Calculated properties

[PBEsol on HSE06 geometries] Al₂O₃/In₀.₅Ga₀.₅As(110) interface, model's only Al atom bonded to six O in the amorphous Al2O3 in a stack (remark: atoms' shifts narrowly missed their lab check; one small model of the interface; the alloy is an ordered stand-in; the frozen core made Al's shifts 12% off in test molecules): initial-state Al 2p binding-energy shift (relative to the mean line inside the amorphous Al2O3) = 0.26 eV
[DFT-PBEsol] P_Ni substitutional defect at the Σ7 (321)[-111] symmetric tilt GB in NiAl (CsCl type), solute concentration at the boundary of 1 atom/0.92 nm² (remark: not checked against measurements): Rice-Wang change in the work of separation per solute atom (negative if embrittling) (solute at its most stable site on either fracture surface) = -0.94 eV
[r2SCAN ΔSCF on r2SCAN+rVV10 geometries] β-Si₃N₄(0001) termination carrying 6.0 NH₂ + 6.0 NH per nm², F atom (bonded to Si of the surface; accepting an H bond from N) of reacted MoF6 (split into F5H2MoN (with NH2 from the slab, with no bond to the surface) and F (on Si)), at a coverage of 0.67/nm² (remark: its lab check passed, but had no case like this; other products may be lower): core-level F 1s binding energy (from the vacuum level of the adsorbate-free surface, calibrated to one measured line) = 689.73 eV
[DFT-r2SCAN] amorphous In-Ga-Zn oxide (In:Ga:Zn = 1:3:6), O atom (bonded to 1 Ga and 3 Zn; 3.57 Å from the defect) at an O vacancy holding one H (charge +1; as H on metal; the missing O was bonded to 1 In and 2 Zn; nearest metals Zn at 1.9 Å, In at 2.1 Å, Zn at 2.4 Å, Zn at 3.0 Å and Zn at 3.0 Å) (remark: not checked against measurements; a learned potential made the glass; without the cell's charged background, about 0.2 eV higher per unit of positive charge; with the core hole its sign may differ): initial-state O 1s binding-energy shift (relative to its element's mean in the defect-free film) = 0.51 eV, initial-state O 1s binding-energy shift (relative to the same atom without the defect) = 0.12 eV
[DFT-r2SCAN] triclinic ordered Hf₀.₅Zr₀.₅O₂ (P-1), F interstitial defect, atomically ordered alloy: Bader charge of the F atom (defect charge -1) = -0.80 e
[rev-vdW-DF2] substitutional N at a top-layer Si site of the Si-terminated IrSi(011) surface, axes chosen so that b < a < c (remark: this method missed its lab check on pure metals): substitution energy (N taken from gaseous NH3 minus 3/2 H2, Si returned to solid Si) = 3.62 eV, segregation energy (from the like site 4.5 Å deep, negative if this site is favored) = -1.47 eV
[ωB97M-V//r2SCAN+rVV10] bilayer-stepped 4H-SiC(000-1), otherwise H-saturated, reaction SiHCl3(g) → SiCl3* + H* (dissociative adsorption; SiCl3 goes to the C atom and H to the Si atom) at an atom of a step's edge and a top atom bonded to it (bare Si and bare C), surface supercell of 2.62 nm² (remark: not checked against measurements): adsorption energy before reaction (negative if bound) = -0.63 eV, reaction energy (from the separated reactants to the product) = -3.42 eV
[ωB97M-V//r2SCAN+rVV10] atomic F adsorbed on AlN(0001), with NH2 on three in four of the top Al atoms and NH3 on the rest, coverage 1.00 per nm² (remark: not checked against measurements; the slab has an unscreened polarization field): adsorption energy (negative if bound) = -1.85 eV, adsorption energy (against half a free F2 molecule) = -1.03 eV
[DFT-HSE06] periclase (MgO), Ag interstitial defect, using elemental reference phases for the atomic chemical potentials (remark: a lower state may be missing; not checked against measurements): formation energy with Fermi level in mid gap = 9.91 eV, most stable charge with Fermi level in mid gap = 1 e, formation energy with Fermi level at valence band top (charge +3) = 5.58 eV, formation energy with Fermi level at valence band top (charge +2) = 5.79 eV, formation energy with Fermi level at valence band top (charge +1) = 6.64 eV, formation energy with Fermi level at valence band top (charge 0) = 12.29 eV
[HSE06-D3(BJ)//r2SCAN+rVV10] amorphous MoO₃ with 4.1 OH/nm² (model of the native oxide on Mo), reaction butanal → C4H7O* + H* (as an enolate), supercell area of 1.46 nm² (remark: not checked against measurements; one patch of a glass that a learned potential made): reaction energy (from the separated reactants to the adsorbed products) = -0.56 eV
[rev-vdW-DF2//r2SCAN+rVV10] pristine (100) surface of TiN, reaction [C5H4N]* + MoF6 → F* + [C5H4N]MoF5* at a full inhibitor layer of pyridine (bound by pyridine → C5H4N* + ½ H2; 4.5 per nm²), supercell area of 1.78 nm² (remark: not checked against measurements; in the adsorbed product the ligand only bridges to the surface): reaction energy (from the separated reactants to the adsorbed products) = -0.74 eV
[optB88-vdW//rev-vdW-DF2] NH/ScSi(010) (Sc/Si-terminated, axis convention c < a < b) (remark: the same calculation in rev-vdW-DF2 missed its lab check; the program warned about an electronic state): formation energy (against NH3(g) and H2(g)) = -0.54 eV
[DFT-r2SCAN] a-InGaZnO₄ (low density, 5.24 g/cc), O atom (bonded to 1 In and 2 Ga; 1.81 Å from the defect) at interstitial H (charge -1; as a hydroxyl; nearest metals Ga at 2.3 Å, Zn at 2.6 Å, Ga at 2.7 Å, Ga at 3.0 Å and In at 3.6 Å) (remark: such values missed their lab check; a learned potential made the glass; metals trap two of the electrons, and in HSE06 such forms are almost never as stable as charge +1; the sign means little, as η is near 1): quadrupole coupling C_Q of ¹⁷O = 4.15 MHz, field-gradient asymmetry η = 0.93
[rev-vdW-DF2] additional PF₃ on Ir(111) already covered with 2.9 PF₃/nm², A = 1.03 nm²: shortest bond from adsorbate P to surface Ir = 2.15 Å, F-P bond length within the adsorbate = 1.57 Å
[r2SCAN+rVV10] clean Ru(0001), inhibitor layer of bis(dimethylamino)dimethylsilane (bound by SiMe2(NMe2)2 → SiC6H17N2* + ½ H2), in-plane cell area 1.57 nm², areal density of 0.6 molecules/nm²: fraction of the surface covered by the molecules' van der Waals spheres = 0.34, diameter of the widest opening = 7.4 Å, mean height of the molecules' top atoms above the surface = 5.2 Å
[harmonic transition-state theory on optB88-vdW//rev-vdW-DF2] reaction (Cp)* → CHCHCHCHCH* on Si-terminated CoSi2(111) (remark: the same calculation in rev-vdW-DF2 missed its lab check on barriers): log10 of the forward rate constant in s⁻¹ (200 °C) = 3.5, log10 of the forward rate constant in s⁻¹ (300 °C) = 5.1, log10 of the forward rate constant in s⁻¹ (400 °C) = 6.2, log10 of the backward rate constant in s⁻¹ (300 °C) = 4.4
[ωB97M-V//r2SCAN+rVV10] pristine amorphous Al₂O₃, tetrakis(dimethylamido)hafnium adsorbed on a full inhibitor layer of (dimethylamino)trimethylsilane (bound by SiMe3(NMe2) → SiC4H12N* + CH3*; 0.9 per nm²), supercell area of 1.11 nm² (remark: not checked against measurements; one patch of a glass that a learned potential made): molecular adsorption energy (negative if bound) = -1.24 eV
[HSE06 on r2SCAN geometries] amorphous oxide with a metal composition of In:Ga:Zn = 2:1:2, H atom (neighbours Zn at 1.70 Å (which has 4 O); nearest O at 2.32 and 2.50 Å) with the most spin in its sphere at interstitial H (charge 0; as H on metal; nearest metals Zn at 1.7 Å, Zn at 2.8 Å, Ga at 2.9 Å, In at 3.2 Å and In at 3.3 Å) (remark: a learned potential made the glass; the structure isn't a minimum in HSE06; this form is never the stable one in HSE06): isotropic ¹H hyperfine coupling = 1060 MHz, principal ¹H hyperfine value (smallest in size) = 1059 MHz, principal ¹H hyperfine value (middle in size) = 1060 MHz, principal ¹H hyperfine value (largest in size) = 1062 MHz
[rev-vdW-DF2//r2SCAN+rVV10] Cu₂O(100) with 5.6 bridging OH per 100 Å² (model for the native oxide on copper), tetrakis(dimethylamido)hafnium adsorbed on a full inhibitor layer of bis(dimethylamino)dimethylsilane (bound by SiMe2(NMe2)2 + H* → SiC4H12N* + C2H7N; 1.4 per nm²), less one molecule per cell,, supercell area of 1.43 nm² (remark: not checked against measurements): molecular adsorption energy (negative if bound) = -1.21 eV
[ωB97M-V/SMD//B3LYP-D4 with 12 explicit outer waters] ionization equilibrium [Pt(OH)(H₂O)₃]⁺ ⇌ H⁺ + [Pt(OH)₂(H₂O)₂] in aqueous media (remark: this method missed its lab check; the method's mean absolute error on like measurements is 1.6 log units): pKa at 25 °C = 5.3, standard Gibbs energy of reaction at 25 °C = 30.2 kJ/mol
[HSE06 on r2SCAN+rVV10 geometries] layered hexagonal (held flat) Zn0.67Mg0.33O with uncompensated vacancies on 2.08% of the O sites, zero stress, one Zn₃₂Mg₁₆O₄₇ special quasirandom structure (SQS) (remark: not checked against measurements): energy relative to the wurtzite phase = 69.4 meV per formula unit
[TASK on r2SCAN geometries] InGaZnO₄:Ti (R3m, 25% substitution on the Ga site, [Ti] = 3.1×10²¹ cm⁻³), Ga and Zn ordered into separate layers, periodic impurities in the neutral charge state, lattice vectors from r2SCAN before doping, SOC off (remark: not checked against measurements; dopant states pin the Fermi level, so the carrier count is an estimate): mean energy of the lowest majority-spin Ti d level in the conduction band (above the valence band edge) = 4.14 eV, bottom of the lowest majority-spin Ti d level in the conduction band (above the valence band edge) = 4.04 eV, top of the lowest majority-spin Ti d level in the conduction band (above the valence band edge) = 4.21 eV, filling of the lowest majority-spin Ti d level in the conduction band = 29 %, share on Ti of the lowest majority-spin Ti d level in the conduction band = 84 %
[harmonic transition-state theory on RPBE//rev-vdW-DF2] reaction Al(CH3CH(CH2)CH3)2(CH3CH(CH3)O)* → Al(CH3CH(CH2)CH3)(CH3CH(CH3)O)* + CH3CH(CH2)CH3* on Al-terminated Al3Ti(110) (remark: no saddle, as the path falls straight to the products): log10 of the forward rate constant in s⁻¹ (200 °C) = 10.2, log10 of the forward rate constant in s⁻¹ (300 °C) = 10.5, log10 of the forward rate constant in s⁻¹ (400 °C) = 10.7, log10 of the backward rate constant in s⁻¹ (300 °C, per site at unit coverages) = 6.5, log10 of the reaction probability per collision from the gas (300 °C) = -6.1
[RPBE on r2SCAN geometries] substitutional Cu on the Ru site in amorphous Ru₅₀Ta₅₀, averaged over sites (remark: the same calculation in r2SCAN missed its lab check; a learned potential made the glass; only 2 sites gave a value; sites were chosen for an easy hop of the host's atom): activation energy of the vacancy hop relative to Ru's own (barrier difference less binding) = 0.03 eV
[DD-r2SCAN] alpha-quartz SiO₂, S-vacancy pair (S(O)–V(O)), μ_tot(q = -1) = 1 μB, μ_tot(q = -2) = 0 μB, q = -1 in a metastable atomic configuration (remark: the same atoms are lower as another defect; it has rearranged away from the named sites): transition level above valence band (-1/-2) = 9.01 eV, transition level below conduction band (-1/-2) = 1.57 eV
[r2SCAN+rVV10] polar orthorhombic (Pca21) HfO2 with Sc on 6.25% of the cation sites and F on 3.12% of the anion sites, stress-free, one quasi-random Hf30Sc2O62F2 cell, uniform polarization reversal through the tetragonal structure: volume per cation site (at the transition state) = 33.12 Å³, calculated band gap (at the transition state) = 5.2 eV
[DFT-r2SCAN] hexagonal La₂O₃ (P-3m1), O monovacancy, O site, CN = 4 (La), d_avg = 2.39 Å, M = 1 μB (q = -1), 2 μB (q = -2), metastable at q = -1 (remark: one charge is never the lowest (negative U); the spin is unsure; the host also self-traps holes; such values missed their lab check): emission width at 0 K (hole capture at charge -2) = 0.42 eV
[PBEsol + non-self-consistent spin-orbit coupling on rescaled r2SCAN geometries] tetragonal MoSi₂ (I4/mmm) (remark: not checked against measurements): bulk ballistic conductance per area at 300 K (along [110]) = 0.121 ×10¹⁵ S/m²
[r2SCAN+rVV10] freestanding (001)-oriented ZrO₂ thin film 6 cation layers thick, cut from the ferroelectric orthorhombic Pca2_1 phase, 1×2 slab, polar direction c, coverage of 2 OH⁻ (positive face) and 2 H⁺ (negative face) per 53 Å² cell, 1 substitutional Ti per cell on the Zr sublattice in the positive face's first cation plane (remark: not checked against measurements; sensitive to the arrangement of H): change on doping in the vacuum-level step (polarization's positive face minus polarization's negative face) = -0.09 eV
[r2SCAN+rVV10] 4H-LaYbO₃, stress σ = 0 (remark: not checked against measurements; the 4H hexagonal cell is probably only metastable; the 4H hexagonal cell's phonons weren't tested): energy relative to the perovskite phase = 680.5 meV per formula unit
[transition-state theory with Eckart tunneling on CCSD(T)//ωB97X-D3(BJ)] gas-phase reaction H2O + cyclo[CH2SiH2CH2SiH2] → CH3SiH2CH2SiH2OH, second reactant: a molecular model of a carbosilane ring of two Si; surface modeled: a low-k organosilicate (remark: not checked against measurements): log10 of the rate constant in cm³ molecule⁻¹ s⁻¹ (100 °C, high-pressure limit) = -32.4, log10 of the rate constant in cm³ molecule⁻¹ s⁻¹ (200 °C, high-pressure limit) = -28.3, log10 of the rate constant in cm³ molecule⁻¹ s⁻¹ (300 °C, high-pressure limit) = -25.6, log10 of the rate constant in cm³ molecule⁻¹ s⁻¹ (400 °C, high-pressure limit) = -23.7
[ωB97X-D3(BJ)] gaseous OsO, name: osmium monoxide (remark: a ground state's spin is unsure; lacks the spin-orbit correction): Os-O distance = 1.624 Å